Relaxed structures from a DFT study of interstitial Cu at the Te core of the Frank partial of interstitial type in CdTe (F-43m)

They can include metastable forms and reference structures, such as a clean host or a free molecule. Learned potentials proposed many of the starting structures, and made any amorphous part.

The defect in the dipole's cell (Cd312CuTe312, charge -1), relaxed in r2SCAN:
625
Lattice="24.1519 -24.6526 0.0031 23.9229 24.6526 -0.1369 0 0 18.5481" pbc="T T T"
Cd 41.619 2.276 -0.082
Te 33.544 3.312 -0.065
Cd 35.848 5.057 -0.066
Te 28.055 7.085 -0.083
Cd 22.587 8.006 -0.064
Cd 30.728 8.111 -0.107
Te 22.67 10.858 -0.086
Cd 25.364 11.787 -0.101
Cd 17.392 12.169 -0.062
Cd 25.414 -22.234 0.003
Cd 27.933 -18.448 -0.008
Te 27.929 -15.627 -0.019
Cd 30.635 -14.814 -0.002
Te 30.63 -11.987 -0.023
Te 22.635 -11.831 -0.027
Cd 33.399 -11.384 -0.027
Cd 25.309 -10.868 -0.029
Te 33.347 -8.524 -0.027
Cd 12.022 -8.07 0.032
Te 25.337 -8.025 -0.031
Cd 36.122 -7.969 -0.015
Cd 19.925 -7.161 -0.031
Cd 28.047 -7.142 -0.031
Cd 6.75 -5.128 0.006
Te 36.066 -5.087 0.025
Te 19.947 -4.3 -0.038
Te 28.098 -4.286 -0.027
Cd 30.835 -3.443 -0.018
Cd 22.625 -3.315 -0.034
Te 30.855 -0.555 0.01
Te 22.619 -0.457 -0.049
Cd 16.977 0.33 0.018
Cd 33.581 0.344 -0.012
Cd 25.34 0.448 -0.029
Te 3.889 1.423 0.017
Te 17.015 3.329 0.042
Te 25.322 3.303 -0.043
Cd 19.737 4.25 -0.017
Cd 28.041 4.227 -0.048
Te 19.866 7.132 -0.045
Te 11.857 8.461 0.048
Cd 14.679 8.739 0.005
Te 14.618 11.615 -0.031
Te 12.143 -5.238 0.082
Cd 11.814 5.694 0.454
Cd 37.704 1.989 1.072
Cd 40.471 -1.377 2.023
Te 8.047 1.563 2.026
Te 43.089 -2.346 2.121
Cd 13.227 -0.902 2.132
Cd 24.09 23.23 2.148
Te 40.219 -5.814 2.189
Cd 42.97 -5.153 2.174
Te 16.013 -4.686 2.213
Cd 7.989 -1.227 2.152
Te 40.302 1.406 2.221
Cd 5.354 2.397 2.225
Cd 45.482 2.394 2.154
Cd 32.139 4.275 2.249
Te 37.387 4.524 2.233
Cd 39.949 5.775 2.152
Te 23.982 7.078 2.246
Te 32.109 7.178 2.21
Cd 26.684 8.016 2.236
Cd 34.561 8.686 2.156
Te 26.737 10.865 2.213
Te 34.688 11.531 2.174
Cd 21.364 11.86 2.236
Cd 29.402 11.892 2.2
Te 21.398 14.697 2.207
Te 29.453 14.743 2.188
Cd 24.089 15.599 2.196
Cd 16.069 16.022 2.224
Cd 32.034 15.968 2.189
Te 24.082 18.429 2.172
Cd 26.734 19.417 2.177
Te 24.189 -23.253 2.314
Te 21.384 -19.441 2.303
Cd 24.016 -18.431 2.303
Te 16.004 -16.059 2.306
Te 31.939 -15.809 2.301
Te 23.963 -15.602 2.297
Cd 18.602 -14.89 2.294
Cd 26.63 -14.654 2.3
Te 34.68 -12.385 2.315
Te 18.643 -12.055 2.29
Cd 13.289 -11.755 2.308
Te 26.633 -11.82 2.294
Cd 29.344 -10.974 2.3
Cd 21.263 -10.929 2.289
Te 37.412 -9.06 2.299
Te 13.432 -8.919 2.319
Te 21.303 -8.08 2.284
Te 29.36 -8.131 2.293
Cd 15.946 -7.54 2.266
Cd 32.108 -7.382 2.284
Cd 23.977 -7.092 2.287
Te 8.193 -5.858 2.316
Te 32.131 -4.511 2.299
Te 24.018 -4.241 2.28
Cd 18.558 -3.383 2.29
Cd 26.73 -3.335 2.29
Te 2.798 -2.404 2.31
Te 18.54 -0.499 2.275
Te 26.751 -0.478 2.288
Cd 29.475 0.423 2.324
Cd 21.232 0.479 2.268
Te 21.187 3.339 2.288
Te 29.444 3.29 2.271
Cd 23.919 4.226 2.277
Cd 15.613 4.565 2.299
Te 5.067 5.212 2.292
Cd 7.753 6.019 2.343
Te 15.836 7.492 2.306
Cd 18.579 8.209 2.277
Te 18.637 11.071 2.256
Cd 13.329 12.724 2.288
Cd 10.729 -4.515 2.421
Cd 34.913 -3.835 2.361
Te 34.881 -0.893 2.35
Te 12.869 3.987 2.359
Cd 10.554 9.435 2.39
Te 10.681 -1.728 2.912
Cd 37.057 0.023 4
Te 39.027 -2.052 4.352
Cd 44.362 -1.417 4.449
Cd 38.896 -4.84 4.508
Te 6.755 -2.223 4.526
Te 14.746 -1.065 4.5
Te 44.24 1.39 4.464
Te 41.371 5.082 4.483
Te 35.959 7.917 4.476
Cd 30.731 8.103 4.531
Cd 38.488 9.278 4.491
Te 22.697 10.874 4.547
Te 30.767 10.974 4.519
Cd 25.387 11.804 4.532
Cd 33.3 12.315 4.5
Te 25.424 14.645 4.511
Te 17.36 14.998 4.543
Cd 28.086 15.645 4.502
Cd 20.105 15.704 4.523
Te 20.108 18.523 4.493
Te 28.078 18.48 4.485
Cd 22.791 19.415 4.492
Te 22.833 22.242 4.468
Cd 25.533 -22.244 4.578
Te 25.308 -19.417 4.612
Cd 20.062 -18.517 4.62
Cd 27.959 -18.466 4.628
Te 19.995 -15.702 4.617
Te 27.934 -15.638 4.609
Cd 30.643 -14.834 4.616
Cd 22.632 -14.659 4.614
Te 14.689 -12.532 4.624
Te 30.631 -12 4.614
Te 22.627 -11.824 4.613
Cd 33.382 -11.324 4.619
Cd 17.244 -11.236 4.607
Cd 25.303 -10.863 4.613
Te 9.504 -9.502 4.639
Te 33.346 -8.481 4.613
Te 17.336 -8.386 4.588
Te 25.335 -8.02 4.609
Cd 36.129 -7.958 4.625
Cd 19.927 -7.177 4.605
Cd 28.045 -7.132 4.613
Cd 6.757 -5.044 4.602
Te 19.967 -4.314 4.592
Te 28.096 -4.278 4.614
Cd 14.684 -3.944 4.59
Cd 30.838 -3.448 4.62
Cd 22.643 -3.313 4.599
Cd 4.082 -1.368 4.608
Te 22.645 -0.456 4.584
Cd 33.577 0.344 4.631
Cd 17.19 0.505 4.593
Cd 25.362 0.451 4.607
Te 4.029 1.453 4.557
Cd 8.879 2.151 4.63
Cd 41.592 2.28 4.569
Te 25.335 3.305 4.591
Te 33.542 3.312 4.573
Te 17.02 3.422 4.612
Cd 28.052 4.228 4.589
Cd 19.756 4.282 4.597
Te 9.085 5.003 4.583
Cd 35.845 5.06 4.572
Te 28.057 7.085 4.557
Te 19.907 7.162 4.585
Cd 22.625 8.021 4.567
Te 11.827 8.25 4.624
Cd 14.612 8.73 4.607
Te 14.59 11.606 4.604
Cd 17.367 12.162 4.566
Cd 12.047 -8.174 4.655
Te 12.175 -5.35 4.703
Te 36.071 -5.076 4.666
Te 30.852 -0.557 4.651
Cd 11.938 5.345 4.666
Cu 10.655 -0.841 5.293
Te 11.52 1.57 5.635
Cd 37.69 1.995 5.675
Cd 40.465 -1.376 6.67
Cd 13.001 -0.651 6.697
Te 40.217 -5.811 6.827
Cd 42.967 -5.15 6.815
Te 43.083 -2.343 6.769
Cd 7.985 -1.228 6.85
Cd 45.517 2.391 6.755
Cd 39.937 5.779 6.796
Cd 34.563 8.676 6.803
Te 34.688 11.519 6.822
Cd 29.394 11.876 6.839
Te 21.421 14.73 6.842
Te 29.426 14.724 6.826
Cd 24.114 15.617 6.831
Cd 32.004 15.931 6.811
Te 24.102 18.445 6.807
Cd 26.758 19.427 6.803
Cd 24.115 23.245 6.772
Te 24.229 -23.238 6.883
Te 21.381 -19.444 6.933
Cd 24.011 -18.432 6.921
Te 31.942 -15.843 6.917
Te 23.964 -15.603 6.927
Cd 18.594 -14.887 6.934
Cd 26.635 -14.662 6.927
Te 34.681 -12.389 6.918
Te 18.635 -12.051 6.934
Te 26.633 -11.825 6.929
Cd 29.343 -10.977 6.928
Cd 21.256 -10.928 6.932
Te 37.413 -9.059 6.938
Te 21.298 -8.078 6.929
Te 29.362 -8.133 6.931
Cd 15.965 -7.592 6.93
Cd 32.109 -7.377 6.942
Cd 23.973 -7.088 6.927
Te 8.104 -5.908 6.931
Te 16.073 -4.735 6.913
Te 32.135 -4.506 6.943
Te 24.016 -4.236 6.924
Cd 18.601 -3.387 6.914
Cd 26.728 -3.331 6.933
Te 2.824 -2.396 6.913
Te 18.595 -0.499 6.884
Te 26.746 -0.474 6.938
Cd 21.282 0.486 6.91
Te 40.273 1.405 6.867
Te 21.207 3.345 6.904
Te 29.444 3.289 6.913
Cd 23.936 4.232 6.908
Cd 32.14 4.272 6.89
Te 37.38 4.517 6.87
Cd 15.829 4.7 6.935
Te 5.103 5.237 6.932
Cd 7.841 5.978 6.9
Te 23.984 7.083 6.894
Te 32.108 7.174 6.853
Te 15.934 7.618 6.909
Cd 26.685 8.015 6.877
Cd 18.67 8.296 6.897
Cd 10.548 9.42 6.868
Te 26.729 10.862 6.856
Te 18.683 11.142 6.884
Cd 21.412 11.899 6.865
Cd 13.33 12.726 6.929
Cd 16.07 16.025 6.86
Te 15.996 -16.055 6.954
Cd 13.297 -11.787 6.954
Te 13.445 -8.953 6.972
Cd 10.67 -4.7 6.992
Cd 34.917 -3.823 7.001
Te 34.898 -0.88 6.989
Cd 29.471 0.423 6.966
Cd 5.092 2.416 6.993
Te 7.738 1.53 7.108
Te 13.058 4.508 7.112
Te 10.606 -1.993 7.583
Cd 10.398 2.467 8.104
Cd 37.054 0.033 8.675
Te 14.714 -1.002 8.93
Te 39.018 -2.058 8.994
Cd 44.381 -1.414 9.085
Te 44.268 1.395 9.075
Te 9.176 4.934 9.146
Te 41.375 5.083 9.117
Cd 11.796 5.948 9.102
Te 35.963 7.909 9.122
Cd 38.485 9.283 9.144
Cd 33.295 12.322 9.141
Cd 28.077 15.641 9.148
Te 20.124 18.539 9.13
Te 28.064 18.473 9.131
Cd 22.808 19.428 9.125
Te 22.859 22.254 9.095
Te 25.286 -19.405 9.242
Cd 27.945 -18.464 9.236
Te 27.934 -15.637 9.243
Cd 30.647 -14.833 9.218
Cd 22.634 -14.663 9.245
Te 30.633 -12.005 9.243
Te 22.627 -11.827 9.249
Cd 25.303 -10.864 9.245
Te 25.333 -8.021 9.245
Cd 28.042 -7.134 9.247
Cd 38.893 -4.847 9.15
Te 19.964 -4.304 9.247
Cd 14.628 -3.894 9.196
Cd 22.642 -3.311 9.246
Te 6.729 -2.265 9.202
Cd 4.068 -1.405 9.248
Cd 17.21 0.456 9.186
Cd 41.618 2.282 9.183
Te 25.326 3.306 9.236
Te 33.542 3.31 9.215
Te 17.101 3.385 9.21
Cd 28.046 4.227 9.23
Cd 19.832 4.284 9.234
Cd 35.849 5.05 9.216
Te 28.055 7.084 9.199
Te 19.899 7.163 9.225
Cd 22.62 8.024 9.216
Cd 30.73 8.102 9.173
Cd 14.707 8.775 9.21
Te 22.689 10.875 9.192
Te 30.766 10.974 9.159
Te 14.65 11.658 9.243
Cd 25.382 11.8 9.178
Cd 17.423 12.205 9.206
Te 25.416 14.64 9.156
Te 17.383 15.033 9.184
Cd 20.13 15.722 9.164
Cd 25.37 -22.233 9.254
Cd 20.066 -18.516 9.253
Te 19.994 -15.701 9.252
Te 14.682 -12.527 9.29
Cd 33.397 -11.384 9.258
Cd 17.244 -11.247 9.263
Te 9.495 -9.496 9.268
Te 33.347 -8.523 9.253
Te 17.344 -8.398 9.262
Cd 12.056 -8.209 9.306
Cd 36.122 -7.966 9.262
Cd 19.927 -7.169 9.251
Te 12.18 -5.385 9.315
Cd 6.749 -5.068 9.266
Te 36.067 -5.085 9.302
Te 28.095 -4.28 9.252
Cd 30.835 -3.445 9.26
Te 30.851 -0.556 9.29
Te 22.63 -0.453 9.252
Cd 33.577 0.343 9.267
Cd 25.351 0.453 9.258
Te 3.822 1.401 9.27
Te 11.863 8.681 9.294
Cd 37.712 1.984 10.366
Te 11.801 2.066 10.895
Te 7.909 1.638 11.203
Cd 40.471 -1.377 11.299
Cd 13.347 -0.383 11.261
Te 43.09 -2.346 11.397
Cd 45.448 2.392 11.42
Te 13.017 4.526 11.416
Cd 39.95 5.776 11.436
Cd 7.777 5.93 11.42
Cd 34.561 8.687 11.439
Te 24.087 18.429 11.449
Cd 24.118 23.226 11.425
Te 31.927 -15.883 11.516
Te 40.218 -5.817 11.467
Cd 42.969 -5.153 11.452
Te 16.014 -4.683 11.535
Cd 7.95 -1.103 11.476
Te 40.318 1.407 11.495
Cd 5.251 2.323 11.525
Cd 32.138 4.275 11.529
Cd 15.936 4.548 11.539
Te 37.389 4.523 11.515
Te 5.068 5.173 11.526
Te 23.979 7.076 11.536
Te 32.109 7.178 11.493
Cd 26.682 8.016 11.517
Cd 18.581 8.205 11.538
Te 26.735 10.866 11.496
Te 18.631 11.063 11.528
Te 34.686 11.533 11.463
Cd 21.363 11.854 11.509
Cd 29.4 11.895 11.477
Te 21.397 14.692 11.485
Te 29.452 14.747 11.462
Cd 24.089 15.597 11.473
Cd 16.064 16.018 11.503
Cd 32.033 15.976 11.451
Cd 26.741 19.416 11.452
Te 24.15 -23.26 11.568
Te 21.378 -19.442 11.572
Cd 24.01 -18.431 11.562
Te 16.005 -16.059 11.596
Te 23.961 -15.602 11.564
Cd 18.602 -14.89 11.578
Cd 26.629 -14.657 11.553
Te 34.671 -12.399 11.608
Te 18.642 -12.054 11.583
Cd 13.288 -11.755 11.615
Te 26.633 -11.823 11.562
Cd 29.345 -10.978 11.559
Cd 21.261 -10.927 11.569
Te 37.408 -9.073 11.576
Te 21.3 -8.078 11.57
Te 29.36 -8.136 11.564
Cd 15.942 -7.539 11.566
Cd 32.109 -7.391 11.567
Cd 23.975 -7.091 11.567
Te 8.191 -5.852 11.564
Cd 10.755 -4.566 11.603
Te 32.13 -4.519 11.577
Te 24.016 -4.239 11.567
Cd 34.91 -3.839 11.637
Cd 18.562 -3.384 11.558
Cd 26.727 -3.334 11.572
Te 2.827 -2.408 11.582
Te 34.877 -0.898 11.627
Te 18.5 -0.496 11.559
Te 26.744 -0.477 11.58
Cd 29.469 0.423 11.605
Cd 21.207 0.468 11.562
Te 21.188 3.333 11.573
Te 29.441 3.289 11.552
Cd 23.924 4.223 11.559
Te 15.813 7.477 11.555
Cd 13.321 12.709 11.557
Te 13.428 -8.917 11.653
Te 10.766 -1.731 11.664
Cd 10.511 9.417 11.689
Cd 37.052 0.019 13.277
Te 39.024 -2.055 13.625
Cd 44.369 -1.42 13.723
Te 22.84 22.235 13.737
Cd 27.966 -18.465 13.837
Cd 30.634 -14.849 13.817
Cd 38.893 -4.844 13.784
Cd 14.62 -3.787 13.835
Te 6.794 -2.242 13.812
Te 14.494 -0.949 13.773
Te 3.901 1.421 13.837
Te 44.249 1.388 13.751
Cd 8.711 2.237 13.763
Cd 41.6 2.274 13.85
Te 41.379 5.076 13.759
Te 28.054 7.084 13.836
Te 35.962 7.923 13.758
Cd 22.591 8.007 13.848
Cd 30.728 8.111 13.809
Cd 38.489 9.29 13.78
Te 22.677 10.859 13.827
Te 30.768 10.985 13.796
Cd 25.371 11.795 13.811
Cd 17.35 12.133 13.844
Cd 33.295 12.345 13.779
Te 25.419 14.637 13.789
Te 17.348 14.97 13.819
Cd 28.083 15.64 13.781
Cd 20.092 15.688 13.8
Te 20.105 18.509 13.768
Te 28.089 18.476 13.763
Cd 22.789 19.407 13.768
Cd 25.428 -22.239 13.852
Te 25.306 -19.411 13.871
Cd 20.07 -18.521 13.897
Te 20.004 -15.707 13.893
Te 27.926 -15.64 13.869
Cd 22.64 -14.662 13.887
Te 14.691 -12.52 13.929
Te 30.632 -12.013 13.868
Te 22.632 -11.827 13.887
Cd 33.386 -11.35 13.922
Cd 17.242 -11.217 13.897
Cd 25.308 -10.867 13.882
Te 9.501 -9.466 13.912
Te 33.344 -8.502 13.896
Te 17.327 -8.367 13.894
Cd 12.012 -8.063 13.945
Te 25.338 -8.024 13.883
Cd 36.124 -7.968 13.899
Cd 19.92 -7.165 13.886
Cd 28.048 -7.139 13.886
Cd 6.775 -5.062 13.872
Te 36.068 -5.086 13.94
Te 19.946 -4.302 13.88
Te 28.097 -4.284 13.889
Cd 30.836 -3.449 13.894
Cd 22.625 -3.314 13.882
Cd 4.114 -1.392 13.892
Te 30.852 -0.559 13.926
Te 22.607 -0.457 13.883
Cd 33.575 0.345 13.906
Cd 17.047 0.373 13.892
Cd 25.331 0.447 13.891
Te 17.007 3.345 13.91
Te 25.322 3.301 13.879
Te 33.545 3.313 13.85
Cd 28.042 4.226 13.868
Cd 19.76 4.254 13.89
Te 8.891 5.084 13.861
Cd 35.847 5.066 13.852
Cd 11.679 5.3 13.902
Te 19.862 7.135 13.863
Te 11.814 8.198 13.913
Cd 14.604 8.688 13.887
Te 14.574 11.558 13.876
Te 12.107 -5.224 13.994
Te 11.546 1.873 14.082
Cd 11.472 -0.992 14.263
Cd 37.696 1.993 14.946
Cd 40.466 -1.38 15.941
Te 43.082 -2.352 16.037
Cd 24.115 23.237 16.043
Te 40.211 -5.825 16.1
Cd 42.961 -5.159 16.088
Te 40.277 1.401 16.146
Cd 45.513 2.386 16.054
Te 37.388 4.514 16.145
Cd 39.946 5.772 16.071
Te 32.112 7.183 16.125
Cd 34.561 8.7 16.076
Te 26.728 10.862 16.129
Te 34.691 11.547 16.094
Cd 21.355 11.85 16.143
Cd 29.394 11.894 16.113
Te 21.395 14.688 16.116
Te 29.449 14.746 16.101
Cd 24.088 15.593 16.105
Cd 16.061 16.009 16.135
Cd 32.026 15.987 16.092
Te 24.097 18.425 16.082
Cd 26.755 19.409 16.08
Te 24.225 -23.244 16.201
Te 21.394 -19.448 16.207
Te 29.185 -19.405 16.205
Cd 24.025 -18.434 16.192
Te 16.009 -16.063 16.228
Te 31.911 -15.733 16.188
Te 23.972 -15.606 16.202
Cd 18.603 -14.889 16.209
Cd 26.642 -14.664 16.198
Te 34.687 -12.457 16.209
Te 18.646 -12.053 16.207
Te 26.636 -11.83 16.2
Cd 13.282 -11.711 16.231
Cd 29.349 -10.994 16.191
Cd 21.264 -10.925 16.205
Te 37.405 -9.082 16.21
Te 21.301 -8.076 16.201
Te 29.364 -8.145 16.2
Cd 15.932 -7.502 16.206
Cd 32.107 -7.378 16.214
Cd 23.976 -7.091 16.199
Te 8.163 -5.836 16.215
Te 15.987 -4.649 16.176
Te 32.134 -4.509 16.215
Te 24.013 -4.24 16.198
Cd 18.544 -3.377 16.194
Cd 26.724 -3.336 16.206
Te 2.825 -2.409 16.191
Cd 8.028 -1.397 16.192
Te 18.476 -0.498 16.214
Te 26.743 -0.479 16.206
Cd 29.467 0.423 16.237
Cd 21.178 0.461 16.193
Te 7.607 1.401 16.168
Cd 5.009 2.437 16.205
Te 21.165 3.326 16.208
Te 29.443 3.29 16.186
Cd 23.901 4.218 16.191
Cd 32.139 4.278 16.163
Cd 7.705 6.126 16.178
Te 23.965 7.071 16.166
Te 15.811 7.473 16.209
Cd 26.669 8.012 16.15
Cd 18.576 8.199 16.187
Cd 10.556 9.336 16.21
Te 18.624 11.057 16.162
Cd 13.324 12.703 16.202
Te 13.41 -8.871 16.255
Cd 10.676 -4.452 16.331
Cd 34.916 -3.828 16.272
Te 34.898 -0.885 16.258
Cd 15.868 4.534 16.283
Te 12.949 4.631 16.471
Te 10.729 -1.67 16.803
Te 11.952 2.058 16.922
Cd 37.058 0.029 17.937
Cd 9.268 2.51 18.103
Te 14.436 -0.862 18.233
Te 39.019 -2.061 18.266
Cd 38.892 -4.85 18.421
Cd 44.376 -1.418 18.353
Te 44.271 1.391 18.372
Te 41.386 5.077 18.39
Te 35.965 7.916 18.386
Cd 38.486 9.293 18.402
Te 30.77 10.985 18.428
Cd 33.295 12.35 18.41
Te 25.407 14.628 18.426
Cd 28.069 15.622 18.419
Cd 20.113 15.704 18.435
Te 20.115 18.522 18.401
Te 28.056 18.455 18.41
Cd 22.798 19.417 18.395
Te 22.851 22.244 18.363
Te 25.285 -19.407 18.526
Cd 20.078 -18.521 18.527
Te 20.004 -15.706 18.525
Cd 22.642 -14.666 18.521
Te 14.686 -12.518 18.535
Cd 17.244 -11.23 18.521
Te 9.503 -9.462 18.546
Te 17.339 -8.382 18.503
Cd 14.608 -3.691 18.474
Te 6.673 -2.315 18.5
Cd 4.023 -1.392 18.532
Te 9.047 5.249 18.497
Te 17.368 15.002 18.454
